Simulation summary

- MgZn4Te5 (I-4m2): DFT-r2SCAN (remark: without LO-TO splitting) maximum zone-center phonon frequency (no LO-TO splitting) 297 1/cm
- francium cesium titanium chloride FrCsTiCl₆ (No. 216): BEEF-vdW m_e* 3.84 m₀
- molybdenum titanium nitride MoTi₅N₆ (No. 123): DFT-PBEsol calculated bandgap 0.00 eV
- MnCu2Ga (P4/mmm): DFT-PBEsol (remark: not the ground state) K_0 149 GPa
- TiSi₃C₄ (No. 156): GLLB-SC m_e* 1.09 m₀
- barium platinum hydride BaPtH₄ (No. 71): DFT (LDA) formation energy -0.66 eV per atom
- ordered BiTeI₀.₇₅Cl₀.₂₅ (No. 8): r2SCAN+D3(BJ) calculated bandgap 1.39 eV
- Mg3HgO4 (Pmm2): DFT-PBEsol D(E) averaged from about 0.2 eV below to about 0.2 eV above E_F 0.037 states/eV per atom, G_VRH 20.55 GPa, E_Hill 58.38 GPa, Poisson's ratio (Voigt–Reuss–Hill average) 0.421, isotropic aggregate V_P 5.209 km/s, shear sound speed (polycrystalline) 1.927 km/s
- Sr-Pt-Al-Ga compound Sr₂PtAl₂Ga (No. 187): DFT-HSE06 calculated bandgap 0.00 eV
- ordered TiSi₀.₅Ge₀.₅ (No. 10): DFT-HSE06 K_0 129 GPa
- zirconium tin sulfide ZrSn₃S₈ (No. 166): HSE06+D3(BJ) calculated lowest direct bandgap 1.216 eV, direction-averaged hole mass m_h (harmonic mean) 0.566 m₀, G_VRH 24.79 GPa, E_Hill 62.09 GPa, elastic stiffness constant C11 133.8 GPa, elastic stiffness constant C12 36.31 GPa
- TiMo2SiC2 (P63/mmc): PET-OMAD-S (machine-learned potential) (remark: without LO-TO splitting) maximum zone-center phonon frequency (no LO-TO splitting) 689 1/cm